We ran r2SCAN+rVV10 on HfO2, tetragonal, S.G. P42/nmc, 25% of cation sites occupied by Sn (stress-free, one quasi-random Hf24Sn8O64 cell) (remark: the tetragonal cell is distorted, and is tetragonal only on average) and found that its ⟨Z*⟩ of Sn is 4.35 e, its ⟨Z*⟩ of Hf is 5.18 e and its ⟨Z*⟩ of O is -2.49 e. When Sn-doped t-ZrO2 (P42/nmc) with 3.12% cation substitution and 3.12% of O sites vacant, the vacancies left uncompensated (stress-free, one quasi-random Zr31SnO62 cell) is calculated with r2SCAN+rVV10, the ⟨Z*⟩ of Sn is 1.81 e, the ⟨Z*⟩ of Zr is 5.47 e and the ⟨Z*⟩ of O is -2.76 e.